Within r²SCAN, Sc3C2F (Immm) is found to have a permittivity at 633 nm (ε1) of 7.8 and a permittivity at 633 nm (ε2) of 8.5. hexagonal BaAgP (P63/mmc) was studied in r2SCAN+rVV10, where its shear modulus equals 37.5 GPa, its Young's modulus equals 92.7 GPa, its Poisson ratio equals 0.24, its density equals 5.95 g/cm³, its hydrostatic bulk modulus equals 57.5 GPa and its universal anisotropy index equals 0.17. orthorhombic PrBS3 (Pna21) was studied in r²SCAN, where its mean Bader basin volume (Pr) equals 19.3 Å³, its mean Bader basin volume (B) equals 4.1 Å³ and its mean Bader basin volume (S) equals 26.9 Å³. tetragonal Pt2NiGe (P4/mmm) was studied in r²SCAN, where its sizes of spin moments (with spin-orbit coupling, Ni) equals 0.56 μB. Within r²SCAN, tetragonal CaZrRh2 (P4/mmm) is found to have a unscreened plasma energy of free electrons of 4.22 eV, a least unscreened plasma energy over polarisations of 3.89 eV, a lowest plasmon of 10.87 eV, a plasmonic quality −ε1/ε2 at 633 nm of 0.24, a sunlight absorbed by an opaque piece of 42 % and a daylight through a 10 nm film of 37 %. La2Fe2Ni15 (R-3m) was studied in r²SCAN, where its mean Bader charge (La) equals 1.47 e, its mean Bader charge (Fe) equals 0.43 e and its mean Bader charge (Ni) equals -0.25 e. cubic Y6Zn23 (Fm-3m) was studied in r²SCAN, where its interband ε2 (3 eV) equals 19 and its interband ε2 (5 eV) equals 6.0. tetragonal Hf2NiZnN (P4/nmm) was studied in r²SCAN, where its interband ε2 (0.5 eV) equals 62, its interband ε2 (0.75 eV) equals 35, its interband ε2 (1 eV) equals 25, its interband ε2 (1.25 eV) equals 23, its interband ε2 (1.5 eV) equals 18 and its interband ε2 (2 eV) equals 18. Within r2SCAN+U shifted to the HSE06 gap, monoclinic Li2CdUCl8 (P2/m) is found to have an onset of direct absorption at 1 per μm of 4.08 eV, a computed onset above band gap of 0.93 eV, an onset of direct absorption at 10 per μm of 5.12 eV, a direct absorption at 589 nm of 0.00 per μm and an efficiency of an ideal solar cell 0.5 μm thick by direct absorption of 0.5 %. In the lab, La2SnSe5 (phase not stated) shows an optical gap of 1.65 eV. orthorhombic La2SnSe5 (Pbam) was studied in r2SCAN+rVV10, where its computed band gap equals 0.0 eV. Within r²SCAN, TaNbGa2 (Pmc21) is found to have a mean Bader charge (Ta) of 0.88 e, a mean Bader charge (Nb) of 0.89 e and a mean Bader charge (Ga) of -0.88 e. tetragonal LaScSb (P4/nmm) was studied in r2SCAN+rVV10, where its energy of formation equals -1.0 eV/atom.